α-cristobalite SiO2(101) with a single-silanol density of 4.9 nm⁻², band of the O-H stretch of hydrogen-bonded OH bonded to Si (one mode per cell) at the reacting site after the step O-Hf(C5H5)(NMe2)(OH)* + H2O → O-Hf(C5H5)(OH)2* + HNMe2 (earlier: HfCp(NMe2)3 binds at O-H and loses NMe2 as HNMe2, then H2O replaces the grafted group's NMe2 with OH, releasing HNMe2), 1.6 nm² cell
functional: DFT-PBEsol
remark: not checked against measurements; the product may have lower forms; rough, from few k-points
in-plane IR intensity per cell (x + y): 1700 km/mol

β-Si3N4(0001) with 6.0 NH2 and 6.0 NH per nm², band of the Mo-N stretch of N bonded to Mo and Si (mixed with the Si-N stretch of N bonded to Mo and Si; twist of NH2 bonded to two Si; one mode per cell) at the reacting site before the step N-MoF5* + NH3 → N-MoF4(NH2)* + HF (earlier: MoF6 binds at N-H and loses F as HF; one surface proton had also moved), 1.5 nm² cell
functional: DFT-PBEsol
remark: not checked against measurements
IR band intensity per simulation cell (electric field along the surface normal): 220 km/mol